surface reaction CHC(CF$_3$)O_ads → CC(CF$_3$)O_ads + H_ads on single-crystal Rh(111) by harmonic transition-state theory on RPBE//rev-vdW-DF2 → log10 k$_{fwd}$ (s⁻¹) at 200 °C 8.1, log10 k$_{fwd}$ (s⁻¹) at 300 °C 9.0, log10 k$_{fwd}$ (s⁻¹) at 400 °C 9.6, log10 k$_b$ (s⁻¹ per site, unit coverages) at 300 °C 8.1
surface reaction CHCO_ads → CHC_ads + O_ads on single-crystal Ru(10-11) by harmonic transition-state theory on optB88-vdW//rev-vdW-DF2 (remark: the same calculation in rev-vdW-DF2 missed its lab check on barriers) → log10 k$_{fwd}$ (s⁻¹) at 200 °C 5.4, log10 k$_{fwd}$ (s⁻¹) at 300 °C 6.7, log10 k$_{fwd}$ (s⁻¹) at 400 °C 7.7, log10 k$_b$ (s⁻¹ per site, unit coverages) at 300 °C -1.6
CH$_3$NH* → CH$_3$N* + H* on the Al-terminated Al$_3$Ta(110) surface by harmonic transition-state theory on rev-vdW-DF2 (remark: this method missed its lab check on barriers) → log10 k$_{fwd}$ (s⁻¹) at 200 °C 0.7, log10 k$_{fwd}$ (s⁻¹) at 300 °C 3.0, log10 k$_{fwd}$ (s⁻¹) at 400 °C 4.7, log10 k$_b$ (s⁻¹ per site, unit coverages) at 300 °C 5.1
the reaction MoI3* → MoI2* + I* on Mo(321) by harmonic transition-state theory on RPBE//rev-vdW-DF2 (remark: a bond is so stretched that an adsorbate may be little more than its pieces) → log10 k$_{fwd}$ (s⁻¹) at 200 °C 11.7, log10 k$_{fwd}$ (s⁻¹) at 300 °C 11.8, log10 k$_{fwd}$ (s⁻¹) at 400 °C 11.8
elementary step *RhCl3 + *SiH3 → *RhCl2 + *SiH3Cl on the Si-terminated RhSi(011) surface (MnP structure, b < a < c) by harmonic transition-state theory on RPBE//rev-vdW-DF2 (remark: further bonds break past the saddle) → common logarithm of the rate constant of the forward reaction in s⁻¹ per site, at 200 °C and unit coverages 10.1, common logarithm of the rate constant of the forward reaction in s⁻¹ per site, at 300 °C and unit coverages 10.6, common logarithm of the rate constant of the forward reaction in s⁻¹ per site, at 400 °C and unit coverages 10.9, log10 k$_b$ (s⁻¹ per site, unit coverages) at 300 °C 12.4
ligand-loss step Al(N(CH$_3$)$_2$)3F(ad) → Al(N(CH$_3$)$_2$)2F(ad) + N(CH$_3$)$_2$(ad) on the Al-terminated Al$_3$Ti(110) slab by harmonic transition-state theory on rev-vdW-DF2 (remark: this method missed its lab check on barriers) → log10 k$_{fwd}$ (s⁻¹) at 200 °C 8.9, log10 k$_{fwd}$ (s⁻¹) at 300 °C 9.7, log10 k$_{fwd}$ (s⁻¹) at 400 °C 10.2, log10 k$_b$ (s⁻¹ per site, unit coverages) at 300 °C 1.0
surface reaction SiHF_ads → SiH_ads + F_ads on single-crystal Ir(111) by harmonic transition-state theory on rev-vdW-DF2 (remark: this method missed its lab check on barriers) → log10 k$_{fwd}$ (s⁻¹) at 200 °C 0.5, log10 k$_{fwd}$ (s⁻¹) at 300 °C 2.6, log10 k$_{fwd}$ (s⁻¹) at 400 °C 4.1, log10 k$_b$ (s⁻¹ per site, unit coverages) at 300 °C 12.2
dissociation of SiHN(C(CH$_3$)(NCH$_3$))(CH$_3$)* into SiN(C(CH$_3$)(NCH$_3$))(CH$_3$)* and H* on Ru/Si-terminated RuSi(110) (CsCl structure) by harmonic transition-state theory on RPBE//rev-vdW-DF2 → log10 k$_{fwd}$ (s⁻¹) at 200 °C -9.2, log10 k$_{fwd}$ (s⁻¹) at 300 °C -5.6, log10 k$_{fwd}$ (s⁻¹) at 400 °C -3.0, log10 k$_b$ (s⁻¹ per site, unit coverages) at 300 °C -3.1